compound & symmetry & theory & formation energy per atom [eV/atom] \\
\hline
TiAl3-type Pd3Tl & I4/mmm & r2SCAN & -0.24 \\
holmium cobalt germanide HoCo2Ge2 & I4/mmm & r2SCAN & -0.56 \\